Simulation summary

formula  symmetry  method  incompressibility [GPa]
ordered SiTe0.5S0.5  P1  r2SCAN+rVV10  25
Y2O2(CO3) (yttrium dioxycarbonate)  Cmcm  r2SCAN  139
V2Mn3Fe4Si3  P-3m1  r2SCAN  261
ThBeSi  P63/mmc  r2SCAN  116
Ir6Ga2B  I4/m  r2SCAN+rVV10  296
Ag6MoSiO8  I4_1/amd  r2SCAN  78
ScNbN  P4/mmm  PBEsol  188
ZrIr  Cmcm  r2SCAN  200
VW3Se5S3  R3m  r2SCAN+rVV10  54
MgTeS3  R3c  r2SCAN+rVV10  53
Ga3OBr5  P-1  r2SCAN+rVV10  12
CaTi2O4  Cmcm  r2SCAN  195